compound; symmetry; system; functional; remark; result
c-Si; -; Ga-Ge pair (GaSi–GeSi), charge -1, atom: Si with 3 Si at 2.34 to 2.35 Å and 1 Ga at 2.38 Å, 2.4 Å from the defect; PBEsol ΔSCF on r2SCAN geometries; "such values missed their lab check; one k-point can split like atoms by about 0.3 eV; the frozen core may make Si's shifts 10 to 20% too large"; Si 2p core-electron binding energy shift (ΔCEBE) relative to the pristine lattice -0.65 eV
OH-terminated amorphous Al₂O₃ (7.2 OH nm⁻²); -; "W(CO)6 adsorbed on a full inhibitor layer of (dimethylamino)trimethylsilane (bound by SiMe3(NMe2) + H* → SiC3H9* + C2H7N; 2.7 per nm²), 1.11 nm² periodic slab model"; r2SCAN+rVV10; "not checked against measurements; one patch of a glass that a learned potential made; the slab has a lower form"; non-dissociative adsorption energy (negative if bound) -0.63 eV
single Cu adatom on bare W-terminated WC(0001); -; -; RPBE; the same calculation in r2SCAN+rVV10 missed its lab check on metal adatoms; E_ad, free-atom reference (negative for exothermic adsorption) -2.906 eV
gas-phase reaction Al(CH3CH(CH2)CH3)3 → AlH(CH3CH(CH2)CH3)2 + CH3C(CH2)CH3; -; -; ωB97M(2)//PBE0-D3(BJ); the same calculation in ωB97M-V missed its lab check on main-group barriers; enthalpy of activation at 298 K for a single step 109.7 kJ/mol
wurtzite AlN; -; antisite Al on the N sublattice (AlN), charge +1, spin 3/2, about C3v symmetry, nucleus: N with 4 Al at 1.88 to 1.89 Å, 2.95 Å from the atom with the most spin, mean of 3 alike; hybrid DFT (HSE06); -; p-projected spin magnetization within the atom's PAW sphere 0.055 electrons
amorphous In-Ga-O with In:Ga = 2:1; -; O atom (bonded to 2 In and 2 Ga at 1.83 to 2.62 Å), non-defective cell, melt-quench realization 1; r2SCAN with semicore states; "such values missed their lab check; a learned potential made the glass"; C_Q (e²qQ/h) of ¹⁷O 4.23 MHz
4H-SiC; P63mc; C on Si's site, 4H polytype, charge 0, C3v symmetry, local vibrational mode: the 2nd highest of 3, 2-fold degenerate, in a phonon gap; RPBE at r2SCAN's lattice; its lab check passed, but had no case like this; mode frequency (harmonic) 709 1/cm
reaction [GeF₂(OH)₂(H₂O)₂] + HF ⇌ [GeF₃(OH)(H₂O)₂] + H₂O in aqueous solution; -; -; ωB97M-V/SMD//B3LYP-D4 with 12 explicit outer waters plus a DLPNO-CCSD(T) correction found without them; not checked against measurements, and ωB97M-V/SMD's mean absolute error on binding constants is 1.8 log units; base-10 logarithm of the equilibrium constant at 25 °C 5.3
W_6 adsorbed on Cl-covered α-cristobalite SiO₂(101) (4.9 Cl/nm²); -; most stable isomer not lying flat on the surface; r2SCAN+rVV10; -; "shortest W-W distance in the cluster 2.31 Å; nearest-neighbor distance to a surface Cl atom 2.57 Å; Q_Bader of the cluster 0.17 e; net spin magnetization of the cluster by Hirshfeld partitioning 0.0 μ_B; adhesion energy from a single-point free-cluster reference at the supported geometry (positive if bound) 1.94 eV"
O vacancy filled by one H in amorphous In-Ga-Zn oxide, In:Ga:Zn atomic ratio 1:2:1; -; mean of the values at the individual sites; HSE06 (relaxed in HSE06); "a learned potential made the glass; not checked against measurements; the RPA puts such levels lower in energy; some of its traps are shallow in r2SCAN, and may ionise in a larger cell"; "(−1/+1) level's depth below the conduction band minimum -0.52 eV; E_C − ε(+1/-1) after any downhill hop in each charge state -0.63 eV"
bare cubic TaN(100), distorted; -; "surface Ta atom (bonded to H and 5 N; 0.5 Å below the adsorbate-free surface's top heavy atom) beside reacted SiHMe3 (split into C3H9Si (on N) and H (on Ta)), coverage 0.65 per nm²"; RPBE ΔSCF on r2SCAN+rVV10 geometries; "its lab check passed, but had no case like this; the thin slab distorts; the surface is metastable, as it has a lower form; the slab is probably too thin, so it may be 0.4 eV off; other products may be lower"; ΔE_B(Ta 4f7/2) relative to the substrate line -0.44 eV
clean Ru(0001) surface; -; reaction NiCp2 → Ni(C5H5)* + C5H5* (NiCp2 = bis(cyclopentadienyl)nickel), 1.01 nm² periodic slab model; r2SCAN+rVV10; "this method missed its lab check on barriers; a higher saddle may lie on the way; crowded by its periodic images"; apparent activation energy relative to the separated reactants -3.53 eV
β-Ga2O3; C2/m; interstitial C, net spin 0 μB at charge 0 and 1 μB at charge -1, in a metastable form at charge 0; HISS; "a lower electronic state was found; the host also self-traps holes; such values missed their lab check"; E_em^vert (h⁺ capture, initial q = -1) 2.41 eV
aqueous conversion of [Pb(NH3)5]²⁺ (square pyramidal, singlet) to [Pb(NH3)5(H2O)]²⁺ (pentagonal pyramidal, singlet); -; H₂O(l) used to balance the equation; ωB97M-V/SMD//B3LYP-D4 with 12 explicit outer waters and a learned potential's vibrations; "not checked against measurements; unsure by about 10 kJ/mol"; Gibbs energy change under standard-state conditions at 25 °C 8.0 kJ/mol
aminated monoclinic HfO2(001), with 3.8 bridging NH2 and 3.8 bridging OH per nm²; -; reaction N-H* + SiMe3(NMe2) → N-SiMe3* + HNMe2 (SiMe3(NMe2) = (dimethylamino)trimethylsilane), 1.06 nm² cell; optB88-vdW//r2SCAN+rVV10; "r2SCAN+rVV10 missed its lab check on barriers; a lower path may exist; the slab has a lower form"; "activation barrier from the adsorbed state 1.51 eV; apparent activation energy relative to the separated reactants 0.69 eV"
YSi; Cmcm; Si vacancy; DFT (r2SCAN); "not checked against measurements; uses lower magnetic states in which it wasn't relaxed"; "saddle-point volume minus initial-state volume for a jump along c -0.3 Å3; attempt frequency ν* along the c axis (Vineyard) 27 THz; magnitude of the imaginary frequency at the saddle point along c 4.7 THz"